First-principles data

HSE06 predicts that interstitial O atom in the vicinity of the a-Al₂O₃/a-SiO₂ interface (5.5 Å into the amorphous Al2O3 from interface 2, bonded to 1 O at charge +2, bonded to 2 Al at charge -2) (remark: one site in one model; includes a wider rearrangement of the stack; the defect moves or rebonds away from this site; not converged with the cell's size; its depth differs with its charge; this method missed its lab check) has a (0/-2) charge transition level above the VBM of amorphous Al₂O₃ of 2.40 eV, a trap level (0/-2) below E_C of a-Al₂O₃ of 3.04 eV, a (0/-2) charge transition level above the VBM of amorphous SiO₂ of 2.89 eV and a trap level (0/-2) below E_C of a-SiO₂ of 4.58 eV.